Calculated properties

Compound & Symmetry & Case & Method & Result \\
\hline
Ba2Zn2AsSbF2 & P4mm & - & PET-MAD-S 1.6 (machine-learned potential) & atomic volume 23 Å^3/atom \\
Mg2Cd4S3Se3 & P3m1 & +1% biaxial strain in the (0001) plane & r²SCAN & unit cell dimension a 4.250 angstrom; c lattice constant 20.32 angstrom; mass density 4.343 g/cm^3; mean nearest-neighbour (NN) spacing 2.552 angstrom; shortest bond length from S to its first coordination sphere 2.455 angstrom; longest S–X distance (X = first-shell neighbor) 2.572 angstrom \\